[ωB97M-V/SMD//B3LYP-D4 with no outer waters] the aqueous conversion of [Hg(C2H3O2)(H2O)3]⁺ (roughly trigonal bipyramidal, singlet, ligand bound by 2 carboxyl O) to [Hg(C2H3O2)(H2O)5]⁺ (octahedral, singlet, ligand bound by 1 carboxyl O), balanced by liquid water; ligand, in any protonation state: acetate (remark: not checked against measurements): Gibbs energy change under standard-state conditions at 25 °C = 9.8 kJ mol⁻¹
[harmonic transition-state theory on rev-vdW-DF2] the reaction CH3C(O)2CHC(CH3)O* → CH3C(CH)O* + CH3C(O)O* on Mo(321) (remark: this method missed its lab check on barriers): log10 k_f(200 °C) in s⁻¹ = 8.8, log10 k_f(300 °C) in s⁻¹ = 9.6, log10 k_f(400 °C) in s⁻¹ = 10.1, log10(k_rev/s⁻¹) at 300 °C, per site at unit coverages = 2.5
[HSE06-D3(BJ)//r²SCAN+rVV10 with a ωB97M-V cluster correction] (101) surface of α-cristobalite SiO2 with a single-silanol density of 4.9 nm⁻², etch step (*O)3SiBr + HF(g) + H2O(g) → (*O)3SiF + HBr(g) + H2O(g) (HF replacing Br, with H2O as the proton's relay), in-plane cell area of 1.63 nm² (remark: not checked against measurements): ΔE_ads of the co-adsorbed reactant pair (negative if favorable) = -1.25 eV, reaction energy from separated reactants to separated products = -0.52 eV, E(adsorbed products) − E(separated reactants) = -1.23 eV, E(both gaseous products desorbed) − E(both adsorbed) = 0.71 eV
[ωB97X-D3(BJ)] gaseous ZnCpCl⁻, doublet, rearranged, anion of: chloro(cyclopentadienyl)zinc: zero-point vibrational energy = 2.257 eV
[LAK ΔSCF on r²SCAN geometries] amorphous In-Ga-Zn oxide (In:Ga:Zn = 2:1:3), O atom (neighbours Ga at 1.86 Å (which has 4 O), Zn at 2.02 Å (4 O), Zn at 2.04 Å (4 O), In at 2.20 Å (5 O)), defect-free, quenched sample 2 (remark: not checked against measurements; a learned potential made the glass): O 1s core-level binding energy shift relative to the O average in the defect-free film = 0.76 eV
[HSE06 ΔSCF] Si(001)/SiO2/HfO2 stack, Si atom (bonded to 2 O at 1.62 to 1.65 Å and 2 Si at 2.38 to 2.40 Å; 0.3 Å into the Si from the Si/SiO2 interface at the channel's lower face) in a stack (remark: atoms' shifts narrowly missed their lab check; one small model of the interface; the frozen core made Si's shifts 12% too large in test molecules): Si 2p chemical shift from the average binding energy in the bulk-like region of the elemental Si = 1.81 eV
[r²SCAN with HSE06 band edges] ordered Sc0.125Al0.875N (space group Cm), carbon incorporated on the aluminum sublattice (CAl), ordered alloy, Wyckoff position 2a, coordinated by 4 N at an average distance of 1.91 Å (remark: the host's gap may be too narrow; this method missed its lab check): transition level (−/+) above E_v = 3.36 eV, transition level (−/+) below E_c = 1.99 eV, double acceptor level (2−/−) above E_v = 4.92 eV, double acceptor level (2−/−) below E_c = 0.43 eV
[rev-vdW-DF2] HCl adsorbed on Si-terminated tetragonal MoSi2(112) precovered with 4.8 Cl per nm², 1.24 nm² cell (remark: this method missed its lab check on clean surfaces): adsorption energy (negative values indicate binding) = -0.23 eV, shift in adsorption energy vs. the clean surface (positive if weaker) = 0.04 eV
[PBE0-D3(BJ)//ωB97X-D3(BJ)] gas-phase dissociative electron attachment e⁻ + CoH(chd) → Co(chd)⁻ + H, chd: 1,3-cyclohexadiene (remark: not checked against measurements; a ground state's spin is unsure): thermochemical threshold at 0 K = 2.50 eV
[r²SCAN + a Boltzmann size-effect model] YRu2Si2 (space group I4/mmm), (101) top surface, current in that plane and perpendicular to [010], single crystal with fully diffuse surfaces (remark: not checked against measurements; its bulk resistivity comes from a calculation that missed its lab check): 295 K resistivity of a square nanowire, 5 nm × 5 nm cross-section = 29.6 μΩ·cm, 295 K resistivity of a square nanowire, 10 nm × 10 nm cross-section = 21.0 μΩ·cm, 295 K resistivity of a square nanowire, 20 nm × 20 nm cross-section = 16.5 μΩ·cm
[r²SCAN-D4/SMD//B3LYP-D4] B–O bond cleavage in B(OH)2-OSi(OH)3 (a borosilicate glass cluster model) by HF2⁻ in aqueous solution, 3 extra explicit H2O, [etchant] = 1 M, associative alternative to the lowest pathway found (remark: this method missed its lab check): overall free-energy barrier ΔG‡ (25 °C, largest climb from the reactants or any earlier minimum) = 34.4 kJ mol⁻¹
[GGA-PBEsol] perovskite cell of 8 SrTiO3 units with 4 of its titanium atoms replaced by tin, one quasi-random cell, stress-free, space group Cc (remark: not checked against measurements; its symmetry isn't settled): lowest optical phonon frequency ω(Γ) for the 40-atom cell with no LO-TO correction = 22 cm-1, max. optical phonon freq. at Γ (40-atom cell, no NAC) = 782 cm-1
[r²SCAN] amorphous InGaZnO4, In atom (bonded to 5 O; 3.18 Å from the defect) at an O vacancy holding two H (charge +2; as one H on metal and a hydroxyl; the missing O was bonded to 3 In and 1 Ga; nearest metals In at 2.1 Å, In at 2.2 Å, Ga at 2.3 Å, In at 2.4 Å and Ga at 3.4 Å) (remark: not checked against measurements; a learned potential made the glass; without the cell's charged background, about 0.2 eV higher per unit of positive charge; with the core hole its sign may differ): In 1s binding energy shift without final-state effects, relative to the In average in the defect-free film = -0.17 eV, defect-induced initial-state shift in the In 1s binding energy of the same atom = -0.17 eV
[r²SCAN-D4//PBE0-D3(BJ)] gas-phase reaction InHF2 → InHF + F (remark: not checked against measurements): ΔH_diss(298 K) of the bond = 459.0 kJ mol⁻¹
[HISS + transition-state theory with r²SCAN prefactors] interstitial H2 in amorphous In-Ga-O (In:Ga = 3:1), mean over near-void sites (remark: a learned potential made the glass; not checked against measurements): log10(Γ/s⁻¹) for H2 site-to-site hopping via the lowest barrier, q = 0, T = 100 °C = 2.2, log10(Γ/s⁻¹) for H2 site-to-site hopping via the lowest barrier, q = 0, T = 250 °C = 5.2, log10(Γ/s⁻¹) for H2 site-to-site hopping via the lowest barrier, q = 0, T = 400 °C = 6.8
[ωB97M-V//ωB97X-D3(BJ)] reactant complex of the gas-phase oxidative addition Rh(C2H4)Cp + HCl → RhH(C2H4)CpCl, spin-zero state (remark: not checked against measurements): ΔH(298 K) relative to separated reactants = -48.3 kJ mol⁻¹
[LDA on r²SCAN+rVV10 geometries] 180° domain wall on (100) in polar orthorhombic (Pca21) Zr0.75Hf0.25O2, with the tetragonal pattern kept and the polar layers in register, cations ordered with one Hf in each 12-atom cell (remark: not checked against measurements; the cell's two walls differ): domain-wall energy = 225.7 mJ/m², barrier for the whole wall to move one step, with oxygen staying in its cation tetrahedron = 100.8 mJ/m²
[PBE0-D3(BJ)/SMD//B3LYP-D4] the aqueous cleavage of the Si-N bond of Si(NH2)2(OH)-NHSiH3 (a cluster model of silicon nitride) by HF2⁻, 3 further explicit waters, etchant at 1 mol/L, associative path (remark: this method missed its lab check; in ωB97M-V/SMD it lies below a neighboring minimum, so is no barrier from that side): Gibbs free energy change from the isolated reactants to the second transition state (hydrogen transfer) at 25 °C = 36.0 kJ mol⁻¹, Gibbs free energy change at 25 °C from the isolated reactants to the third transition state (transfer of hydrogen) = 38.3 kJ mol⁻¹, fourth transition-state free energy with respect to infinitely separated reactants (silicon–nitrogen bond cleavage, 25 °C) = 10.3 kJ mol⁻¹
[RPBE on r²SCAN+rVV10 geometries] single Li atom on freestanding 1H-WS2 monolayer with two adjacent S vacancies in the top S layer (remark: not checked against measurements): permeation barrier through the sheet from the upper side, relative to the adsorption site where the atom lands = 5.25 eV, through-layer migration barrier for an atom landing on the lower face, relative to its landing site = 5.13 eV
[r²SCAN+rVV10] antiparallel bilayer of boron phosphide on MoS2 midway between AbA Ba and AbA Cb stacking, stacking sequence read from the bottom up, capital letters denote anions, lattice-matched by strain (remark: not checked against measurements): energy relative to AbA Ba stacking = -5.05 meV per unit cell, perpendicular distance between facing atomic planes of neighbouring layers = 3.498 angstrom, potential step (top vacuum minus bottom vacuum) = 172.0 mV
[r²SCAN on r²SCAN+rVV10 geometries] ZrO2(-111) (monoclinic, clean surface), surface O atom (bonded to 2 Zr, and to Si of the adsorbate; 0.2 Å above the adsorbate-free surface's top heavy atom) beside the adsorbed product of the step SiMe3(NMe2) → SiMe3* + NMe2*, coverage 0.75 × 10¹⁴ cm⁻² (remark: the product may have lower forms): Bader charge on O in the ground state = -1.51 e, final-state partial charge on O from Bader analysis, including the charge of the core hole = -0.90 e
[r²SCAN+rVV10] NH2 on the fluorinated rutile TiO2(110) surface carrying 5.2 terminal and 5.2 bridging F atoms per nm², coverage 0.87 × 10¹⁴ cm⁻², molecular state (remark: the surface is metastable, as it has a lower form): adsorption-induced deformation energy of the surface = 0.92 eV, E_def(adsorbate) = 0.08 eV, interaction energy of the deformed adsorbate and surface = -1.61 eV, nonlocal dispersion contribution to the adsorption energy = -0.16 eV, ΔZPE_ads = 0.14 eV, highest harmonic vibrational frequency of the adsorbate = 3532 cm-1
[ωB97M-V without VV10//ωB97X-D3(BJ)] gaseous Rh(CO)2, name: dicarbonylrhodium (remark: not checked against measurements): electronic contribution to the mean static polarizability = 9.92 Å^3
[RPBE ΔSCF on r²SCAN+rVV10 geometries] Ir(111), with a quarter layer of O in fcc hollows (2×2), C atom (in C2H5O; bonded to 3 H and C) of reacted Si(OEt)4 (split into C6H15O3Si (on Ir and O) and C2H5O (on Ir)), coverage 0.98 per nm² (remark: not checked against measurements; other products may be lower): core-level C 1s binding-energy shift (relative to C bonded to 3 H and C in gaseous Si(OEt)4, after adding the adsorbate-free surface's work function) = -1.29 eV
[HSE] V3B4 (space group Immm) (remark: not checked against measurements): resistivity–mean free path product for transport along a, constant-λ approximation = 8.50 ×10⁻¹⁶ Ω m², b-axis ρ₀λ figure of merit in the constant-mean-free-path approximation = 10.5 ×10⁻¹⁶ Ω m², product of bulk resistivity and electron mean free path for current along c, with constant mean free path = 10.8 ×10⁻¹⁶ Ω m², (ρ₀λ)_avg, average over transport directions, constant mean free path = 9.85 ×10⁻¹⁶ Ω m²
[RPBE//r²SCAN+rVV10] fluorinated rutile GeO2(110), with 5.6 terminal F and 5.6 bridging F per nm², etch step *GeF2 + HF(g) → *GeF2-F + H (on 1 O) (HF splitting its H-F bond), at a site with one Ge that starts bonded to O at 1.84, O at 1.84, O at 1.86, O at 1.86, F at 1.92 and F at 1.92 Å, 1.07 nm² cell (remark: not checked against measurements; sensitive to the slab's thickness): E_ads of the reactant (negative if bound) = -0.01 eV
[r²SCAN] 3C-SiC (space group F-43m), Mo on Si's site, in its lowest form at each charge (remark: not checked against measurements): relaxation volume ΔV_rel of the +2 charge state, Fermi energy at the valence band edge = 5.4 Å^3, defect relaxation volume in charge state +2 at E_F = E_CBM = 4.5 Å^3, dE_f/dε_∥ ((001) biaxial strain, tension positive, charge state +2, E_F = E_VBM) = -102 meV/%, dE_f/dε (uniaxial stress ∥ [110], tensile ε > 0, q = +2, E_F = E_VBM) = -54 meV/%
[rev-vdW-DF2] solid Sr(thd)2(thf)4, molecular solid, space group: C2/c, formula units per primitive cell: 2: volumetric mass density = 1.237 g cm⁻³, lattice constant along the unique axis = 9.492 angstrom
[B2GP-PLYP-D3(BJ)//ωB97X-D3(BJ)] gaseous GeHMe2Cl, name: chlorodimethylgermane (remark: not checked against measurements): vertical ionisation energy (VIE) = 10.48 eV, IE_ad = 9.81 eV
[HSE] monoclinic HfO2, nitrogen incorporated on the oxygen sublattice (NO), 3-fold Hf-coordinated O site, mean distance 2.08 Å, total magnetic moment 1 μB for q = +6 and 0 μB for q = +5, metastable configuration for q = +5 (remark: it has rearranged away from the named sites; an unsure charge correction; the host also self-traps holes; such energies were too low in their lab check): vertical valence-band-to-defect transition energy, initial charge +6 = 2.28 eV
[ωB97M-V//ωB97X-D3(BJ)] gas-phase reaction MoH4⁻ → MoH3 + H⁻ (remark: not checked against measurements): fragmentation energy at 0 K = 2.97 eV
[ωB97M-V/SMD//B3LYP-D4] HBr-mediated splitting of the Al–O bond in the Al(OH)2(H2O)-OSi(OH)3 cluster model of aluminum silicate in aqueous media, with 3 extra waters treated explicitly, 1 mol L⁻¹ preassembled etchant, metal first coordinates the incoming group (remark: this method missed its lab check; includes the metal's uptake of water; the metal may hold too few waters; forms with a further bridge, which can be much lower, were left out): electronic complexation energy (reactant complex minus separated reactants) = -112.7 kJ mol⁻¹, electronic energy of the first saddle point (Al–Br bond making with 3 H transfers) relative to the separated-reactant asymptote = -46.5 kJ mol⁻¹, electronic energy of the uncleaved intermediate with a new non-water group attached to the metal, relative to the sum of the isolated reactant energies = -58.2 kJ mol⁻¹, second-step (Al–O bond scission) transition-state electronic energy relative to the reactants at infinite separation = -48.1 kJ mol⁻¹, relative electronic energy of the product complex (separated reactants set to zero) = -60.6 kJ mol⁻¹